Calculated properties

compound & symmetry & case & method & atomic volume [Å³/atom] \\
\hline
monoclinic Fe₅Ni & C2/m & ε_[010] = +1.2%, uniaxial & PET-OMat-S (machine-learned potential) & 11.6 \\